Task: estimate the DFT-PBEsol result for tetragonal CuK$_2$O$_2$ [I4/mmm].
Answer: formation energy -1.04 eV per atom

Task: estimate the r²SCAN+SOC result for orthorhombic Rh$_4$ScLa$_2$Ge$_3$ [C222].
Answer: density of states N(E) averaged over approximately E$_F$ ± 0.4 eV 0.572 states/eV per atom

Task: estimate the PBEsol+D3(BJ) result for tetragonal Na$_4$K$_3$CsSe$_2$Te$_2$ [I4mm] (remark: doubtful).
Answer: hole conductivity effective mass (directional harmonic mean) 1.047 m₀

Task: estimate the r²SCAN+SOC result for tetragonal WMoU$_2$N$_8$ [I4/mmm].
Answer: density of states N(E) averaged over approximately E$_F$ ± 0.4 eV 0.456 states/eV per atom

Task: estimate the PBEsol+SOC result for the (10-11) rhombohedral Ga$_2$Fe$_3$ surface [R-3m] (film thickness 4.2 Å).
Answer: density of states N(E) averaged over approximately E$_F$ ± 0.2 eV 0.995 states/eV per atom, largest single-site spin moment (m$_{max}$) 2.763 Bohr magnetons and largest orbital moment magnitude on any atom 0.084 Bohr magnetons

Task: estimate the vdW-DF3-opt1 result for the (100) tetragonal Al$_4$Ag$_5$ surface [I4/mmm] (film thickness 8.7 Å) (remark: doubtful).
Answer: workfunction 4.39 eV

Q: What does hybrid DFT (HSE06) give for SiC [P42/mnm]?
A: The calculated band gap is 2.97 eV.
In experiments on SiC (α, P63mc), the band gap is 3.0 eV (300 K, indirect).

Q: What does hybrid DFT (HSE06) give for Ti substituting for In in Cu2InAlS2Se2 [P1] (1 in 4)?
A: The calculated widest band gap in the vicinity of the Fermi level is 1.930 eV, the calculated ε(lowest unoccupied) − ε(highest occupied) is 1.930 eV, the total magnetization of the cell is 1 Bohr magnetons and the largest single-site spin moment (m$_{max}$) is 0.905 Bohr magnetons.

Task: estimate the DFT-PBEsol result for the (10-10) hexagonal Pd$_5$Mo surface [P-62m] (film thickness 16.5 Å).
Answer: calculated band gap 0.00 eV

Q: What does hybrid DFT (HSE06) give for a 2D form of trigonal PdCr$_2$Te$_6$ [P-31m] (number of layers: 2)?
A: The total magnetic moment per atom is 0.61 Bohr magnetons per atom.

Q: What does r²SCAN+D3(BJ) give for 1T-HfSe$_2$ [P-3m1]?
A: The a is 3.744 Å, the c is 6.199 Å, the ρ is 7.425 g cm⁻³, the mean nearest-neighbour (NN) spacing is 2.662 Å and the average bond length from Hf to its 6 closest atoms is 2.662 Å.
Experiment gives it a = 3.75, c = 6.16 Å (X-ray diffraction) and a density of 7.46 g/cm³.

Task: estimate the optB86b-vdW result for the (11-20) rhombohedral Y$_2$MgGeO$_6$ surface [R-3] (film thickness 10.8 Å).
Answer: calculated band gap 3.43 eV

Q: What does DFT (LDA) give for a sheet of HgTeCl [P-1] (4 layers)?
A: The ionization energy is 5.53 eV.

Q: What does DFT-PBEsol give for the (11-20) surface of Cd4ZnS4Se [R3m] (6.1 Å film)?
A: The ionization energy is 5.83 eV.

Q: What does DFT (r2SCAN) give for the point defect Pb$_{Ti}$ in tetragonal TiZr$_4$Hf$_2$Sc [P4/mmm] (1/4 substitution)?
A: The ΔE$_{sub}$ is -1.08 eV.

Task: estimate the DFT (r2SCAN) result for the (11-20) rhombohedral Nb$_2$Ta$_2$Hf surface [R-3m] (film thickness 11.7 Å).
Answer: workfunction 4.59 eV